r²SCAN run on hexagonal chromium(II) telluride, under biaxial strain of +1% in the (0001) plane (remark: not the ground state) finished: electronic density of states near the Fermi level (within about 0.2 eV) = 1.104 states/eV per atom, mean carrier speed at the Fermi energy = 3.180 10⁵ m/s, largest local magnetic moment (spin contribution) = 3.737 Bohr magnetons [measured: unstrained CrTe (NiAs type, P63/mmc): ordered moment = 2.45 μB (for Cr)]
r²SCAN run on potassium gold indium iodide (K2AuInI6) [P4/mmm, no. 123] (remark: doubtful) finished: electronic density of states near the Fermi level (within about 0.2 eV) = 0.102 states/eV per atom
AM05+SOC run on hafnium molybdenum nitride (HfMo3N4) [P-3m1, no. 164] finished: electronic density of states near the Fermi level (within about 0.2 eV) = 0.364 states/eV per atom
GGA-PBEsol run on NiCoB2 [P21/m], -1.5% uniaxial strain along [100] finished: electronic density of states near the Fermi level (within about 0.2 eV) = 0.476 states/eV per atom, strain-induced change in total energy = 2.071 meV per atom, uniaxial stress (tension positive) = -5.984 GPa